Task: estimate the r²SCAN50 result for cinnabar-type mercury selenide (space group P3221).
Answer: calculated largest energy gap near the Fermi level 3.618 eV and calculated highest occupied to lowest unoccupied eigenvalue gap 3.618 eV
In the lab, HgSe (F-43m) shows a band gap of 0.0 eV (zero-gap material).

Task: estimate the DFT-PBEsol result for a neutral In-on-Sc antisite (site 4 of 4) in YSc4InN6 (space group P3m1) (36-atom cell).
Answer: calculated largest energy gap near the Fermi level 0.630 eV and calculated highest occupied to lowest unoccupied eigenvalue gap 0.630 eV